First-principles data

GaAlSe2 (No. 140) by MACE-MPA-0 (machine-learned potential) → atomic volume 24 Å3/atom
Mg2NaAlSe4 (No. 121) by DFT (PBEsol) → crystallographic density Dx 3.289 g cm⁻³, mean nearest-neighbour distance 2.492 angstrom, a-axis lattice constant 6.294 angstrom, length of lattice vector c 10.57 angstrom, ⟨dNN⟩ (Na site, 4-fold coordination) 2.823 angstrom